Computed values

r²SCAN run on quartz (SiO2) in P3_221, No. 154, Si-site C (remark: some electrons of C_Si(-2) may be the host's own; the host may rearrange around C_Si(-2)) finished: (0/-2) thermodynamic transition level above the valence band edge = 6.61 eV
r2SCAN with HSE06 band edges run on delafossite CuGaO2 in R-3m, Mg on Cu's site (remark: further charges may be stable) finished: (+1/0) thermodynamic transition level above the valence band edge = 2.38 eV, (+1/0) thermodynamic transition level below the conduction band edge = 0.07 eV